Computed values

formula & symmetry & case & theory & remark & result \\
\hline
LaMnFeSi$_{2}$ & I$\bar{4}$m2 & - & r2SCAN+rVV10 & - & density of states within about 0.4 eV of the Fermi level 0.653 states/eV per atom; spin polarisation near the Fermi level -34.62 %; largest spin moment on one atom 3.576 μB \\
Pt$_{2}$Co$_{3}$NiCu$_{6}$ & Cm & - & PBEsol & - & density of states within about 0.4 eV of the Fermi level 0.957 states/eV per atom; spin polarisation near the Fermi level -53.23 %; largest spin moment on one atom 1.569 μB; energy of mixing from PtNi2Cu3 and PtCo2Cu3 in the Amm2 structure 2.748 meV/atom \\
rock-salt ZrN & Fm-3m & - & HSE06 & - & density of states within about 0.4 eV of the Fermi level 0.284 states/eV per atom \\
Nb$_{4}$Te$_{7}$S & P3m1 & - & LDA & doubtful: the cells may differ in a second way, such as a distortion that only some of them made, so their differences needn't come from the stated change & density of states within about 0.4 eV of the Fermi level 0.743 states/eV per atom \\
NbWO$_{4}$ & I4$_{1}$md & - & rev-vdW-DF2 & - & density of states within about 0.4 eV of the Fermi level 0.329 states/eV per atom \\
Hf$_{2}$Ge & P$\bar{6}$2m & $\mathrm{Zr_{Hf}}$ (11-fold site), 1 of 18 replaced & OFR2 & - & density of states within about 0.4 eV of the Fermi level 0.512 states/eV per atom \\
Ta$_{3}$V$_{3}$Co$_{10}$ & Imm2 & - & HISS & - & density of states within about 0.4 eV of the Fermi level 0.305 states/eV per atom \\
Ba2InGa3Ge4 & P-4m2 & Cd substituting for In, 1 in 4 & r2SCAN & - & density of states within about 0.4 eV of the Fermi level 0.295 states/eV per atom \\
Pt$_{6}$Al$_{5}$In$_{3}$Si & R3 & - & WC & - & density of states within about 0.4 eV of the Fermi level 0.200 states/eV per atom \\
PtPd2Ni9 & P4/mmm & - & r2SCAN & - & density of states within about 0.4 eV of the Fermi level 1.161 states/eV per atom; spin polarisation near the Fermi level -74.99 %; largest spin moment on one atom 0.879 μB \\
PdCo$_{2}$NiGe$_{2}$ & P3m1 & - & r2SCAN & - & density of states within about 0.4 eV of the Fermi level 0.563 states/eV per atom; spin polarisation near the Fermi level -32.38 %; largest spin moment on one atom 1.478 μB \\
SrPt$_{2}$CuSi$_{2}$ & P$\bar{3}$m1 & $\mathrm{As_{Si}}$, 1 of 8 replaced & r2SCAN+SOC & - & density of states within about 0.4 eV of the Fermi level 0.343 states/eV per atom \\
PtSeTe & P3m1 & neutral $\mathrm{Va_{Se}}$ (site 4 of 5), supercell of 45 atoms & HSE06+D3(BJ) & - & density of states within about 0.4 eV of the Fermi level 0.288 states/eV per atom \\
Au$_{5}$Ag & P4/mmm & neutral $\mathrm{Va_{Au}}$ (site 2 of 3), supercell of 24 atoms & r2SCAN+SOC & - & density of states within about 0.4 eV of the Fermi level 0.301 states/eV per atom \\
cubic Al$_8$IrAgCo$_6$ & Pm$\bar{3}$m & - & r2SCAN & - & density of states within about 0.4 eV of the Fermi level 0.362 states/eV per atom; spin polarisation near the Fermi level 33.45 % \\
Ta$_{2}$NbWC$_{3}$ & R3m & neutral $\mathrm{Ta_{W}}$, supercell of 28 atoms & r2SCAN+SOC & - & density of states within about 0.4 eV of the Fermi level 0.336 states/eV per atom \\
V2MnCo9 & P4/mmm & neutral Mn-on-Co antisite (site 1 of 4), 48-atom cell & PBEsol & doubtful & density of states within about 0.4 eV of the Fermi level 1.158 states/eV per atom; spin polarisation near the Fermi level 20.80 %; net spin moment of the cell 2.803 μB; largest spin moment on one atom 1.870 μB \\
ScHf$_{2}$Rh$_{4}$Zn & R$\bar{3}$m & $\mathrm{Hg_{Zn}}$, 1 of 4 replaced & r2SCAN & - & density of states within about 0.4 eV of the Fermi level 0.525 states/eV per atom \\
La$_{8}$Ge$_{5}$Sb & I$\bar{4}$ & neutral $\mathrm{Va_{La}}$ (9-fold site), supercell of 28 atoms & r2SCAN+SOC & doubtful & density of states within about 0.4 eV of the Fermi level 0.492 states/eV per atom \\
Hf$_{3}$RhCoCuAl$_{3}$ & P$\bar{6}$ & - & r2SCAN+rVV10 & - & density of states within about 0.4 eV of the Fermi level 0.376 states/eV per atom \\
Sr$_{2}$SnSb$_{2}$ & P4/mbm & neutral $\mathrm{Va_{Sn}}$, supercell of 30 atoms & PBEsol & - & density of states within about 0.4 eV of the Fermi level 0.455 states/eV per atom \\
Ca$_{2}$AgIn & Fm$\bar{3}$m & $\mathrm{Hg_{Ag}}$, 1 of 8 replaced & PBEsol & - & density of states within about 0.4 eV of the Fermi level 0.615 states/eV per atom \\
In$_{5}$N$_{3}$P$_{2}$ & R3m & - & LDA & - & density of states within about 0.4 eV of the Fermi level 0.086 states/eV per atom \\
Mo$_{2}$NiAl$_{9}$ & P1 & neutral $\mathrm{Va_{Al}}$ (site 4 of 5), supercell of 36 atoms & HSE06 & - & density of states within about 0.4 eV of the Fermi level 0.337 states/eV per atom \\